DFT results

crystal  symmetry  method  result
VHfS4  P2/m  PBE+D3(BJ)  crystallographic density D_x 5.258 g/cm³; mean nearest-neighbour distance 2.412 Å; cell length a 5.589 Å; lattice parameter b 3.410 Å; unit-cell edge length c 5.926 Å; ∠(a, c) of the conventional cell 90.13 °
LiAsF6  R-3  PBE  theoretical bandgap energy 5.10 eV
SiSSe  P3m1  LDA  single-crystal elastic constant C33 33.31 GPa; single-crystal elastic constant C44 11.34 GPa
WTiHfN3  P3m1  WC  average DOS within approximately ±0.2 eV of the Fermi level 0.461 states/eV per atom